Calculated properties

1. AsBiCa$_{2}$ (space group P4/mmm): HSEsol (remark: doubtful) DOS near E$_{F}$ (about ±0.2 eV) 0.325 states/eV per atom, ⟨v$_{F}$⟩ 10.27 10⁵ m/s
2. AlCuPt, (110) slab, around 8 Å in thickness: HISS DOS near E$_{F}$ (about ±0.2 eV) 0.256 states/eV per atom
3. Al$_{3}$Au$_{2}$NiSc$_{2}$Zr, (010) slab, t$_{film}$ ≈ 12 Å, surface ∥ parent {10-10}_hex, Cu replacing the outermost Au: PBEsol DOS near E$_{F}$ (about ±0.2 eV) 0.654 states/eV per atom
4. AgAl$_{4}$Co$_{2}$ (space group R3m): r2SCAN DOS near E$_{F}$ (about ±0.2 eV) 0.413 states/eV per atom, spin polarization near E$_{F}$ -21.79 %, largest on-site spin moment 1.558 Bohr magnetons
5. Pd$_{5}$V (100) (space group Cmmm), film thickness 7.7 Å: HSE06 DOS near E$_{F}$ (about ±0.2 eV) 0.449 states/eV per atom, spin polarization near E$_{F}$ 47.13 %, largest on-site spin moment 2.043 Bohr magnetons
6. AgF (space group P63/mmc): LDA DOS near E$_{F}$ (about ±0.2 eV) 0.449 states/eV per atom, ⟨v$_{F}$⟩ 1.353 10⁵ m/s
7. Mo2AlC (space group R3m), (11-20) surface, 6.0 Å film: HSE06 DOS near E$_{F}$ (about ±0.2 eV) 0.561 states/eV per atom
8. CaRuNiGa2 (space group I-4m2): r2SCAN DOS near E$_{F}$ (about ±0.2 eV) 0.291 states/eV per atom
9. CoAg2Cu3 (space group P-3m1), (10-10) surface, 4.6 Å film: r2SCAN DOS near E$_{F}$ (about ±0.2 eV) 0.417 states/eV per atom, spin polarization near E$_{F}$ -31.15 %, largest on-site spin moment 2.038 Bohr magnetons
10. Ir2CoZn (space group R3m), (11-20) surface, 5.4 Å film: HSE06 DOS near E$_{F}$ (about ±0.2 eV) 0.395 states/eV per atom, spin polarization near E$_{F}$ -25.58 %, largest on-site spin moment 2.327 Bohr magnetons
11. BaInSr (110) (space group F-43m), film thickness 11.5 Å: HSE06 DOS near E$_{F}$ (about ±0.2 eV) 1.328 states/eV per atom
12. BRh$_{2}$ (001) (space group Pnnm), film thickness 9.4 Å: HISS+SOC DOS near E$_{F}$ (about ±0.2 eV) 0.456 states/eV per atom
13. HfMgPtZn (space group F-43m): PBEsol DOS near E$_{F}$ (about ±0.2 eV) 0.452 states/eV per atom, ⟨v$_{F}$⟩ 4.301 10⁵ m/s, Hill shear modulus 49.47 GPa, polycrystalline Young's modulus (Hill) 132.2 GPa, elastic tensor component C$_{11}$ 166.1 GPa, elastic tensor component C$_{12}$ 118.4 GPa
14. HfPd3Al2 (space group P-3m1), (10-10) surface, 7.7 Å film: N12 DOS near E$_{F}$ (about ±0.2 eV) 0.583 states/eV per atom
15. AlFe$_{2}$Pd$_{8}$ (100) (space group C2/m), film thickness 19.8 Å: r2SCAN DOS near E$_{F}$ (about ±0.2 eV) 0.547 states/eV per atom, spin polarization near E$_{F}$ -48.25 %, largest on-site spin moment 3.560 Bohr magnetons
16. Mo$_{5}$NbW$_{6}$ (001) (space group Immm), film thickness 6.7 Å: r2SCAN DOS near E$_{F}$ (about ±0.2 eV) 0.904 states/eV per atom
17. AgNdSn (space group P6$_{3}$mc): PBEsol DOS near E$_{F}$ (about ±0.2 eV) 2.516 states/eV per atom, spin polarization near E$_{F}$ 85.46 %, largest on-site spin moment 3.071 Bohr magnetons
18. BaZn (space group P63/mmc): PBEsol DOS near E$_{F}$ (about ±0.2 eV) 0.735 states/eV per atom
19. AgCu$_{8}$Pt$_{3}$ (001) (space group C2/m), film thickness 12.8 Å: r2SCAN (remark: doubtful) DOS near E$_{F}$ (about ±0.2 eV) 0.340 states/eV per atom
20. Al$_{3}$Cu$_{2}$Rh (101) (space group P4/mmm), film thickness 11.4 Å: r²SCAN+SOC DOS near E$_{F}$ (about ±0.2 eV) 0.296 states/eV per atom
21. VW (001) (space group P4/nmm), film thickness 12.2 Å: HSE06 DOS near E$_{F}$ (about ±0.2 eV) 0.961 states/eV per atom
22. Cr$_{4}$FeNb$_{5}$ (110) (space group P4/mmm), film thickness 6.5 Å: r²SCAN+rVV10 DOS near E$_{F}$ (about ±0.2 eV) 0.834 states/eV per atom, spin polarization near E$_{F}$ -28.47 %, largest on-site spin moment 2.773 Bohr magnetons
23. AlHf$_{6}$Mo (100) (space group I4/mmm), film thickness 11.3 Å: PBEsol DOS near E$_{F}$ (about ±0.2 eV) 0.913 states/eV per atom
24. Ni5SnAs2, (001) film, about 11 Å thick (on the ordered crystal's own axes): PBEsol DOS near E$_{F}$ (about ±0.2 eV) 0.647 states/eV per atom
25. AlMgPt$_{2}$ (100) (space group I4/mmm), film thickness 4.1 Å: HSE03+SOC (remark: doubtful) DOS near E$_{F}$ (about ±0.2 eV) 0.422 states/eV per atom
26. GeMoPt$_{2}$Si$_{2}$, (010) slab, thickness: approx. 9 Å, indexing: ordered cell: HSE12s DOS near E$_{F}$ (about ±0.2 eV) 0.383 states/eV per atom
27. Ni3Te2Se4 (space group C2/m), (010) surface, 3.7 Å film: HSE06 DOS near E$_{F}$ (about ±0.2 eV) 0.485 states/eV per atom
28. L21 InMnNi$_{2}$ (110), film thickness 6.3 Å: AM05 DOS near E$_{F}$ (about ±0.2 eV) 0.674 states/eV per atom, spin polarization near E$_{F}$ -22.33 %, largest on-site spin moment 3.901 Bohr magnetons
29. CuPt$_{2}$ (0001) (space group R-3m), film thickness 13.2 Å: r2SCAN DOS near E$_{F}$ (about ±0.2 eV) 0.911 states/eV per atom
30. Pd4Ni2Ge2Si (space group Amm2), (010) surface, 16.3 Å film: HSE06 DOS near E$_{F}$ (about ±0.2 eV) 0.204 states/eV per atom
31. MnNb$_{8}$ (100) (space group I4/mmm), film thickness 19.3 Å: HSE06 DOS near E$_{F}$ (about ±0.2 eV) 0.834 states/eV per atom
32. Ag$_{4}$AuIn (space group P3m1): HSE06 DOS near E$_{F}$ (about ±0.2 eV) 0.254 states/eV per atom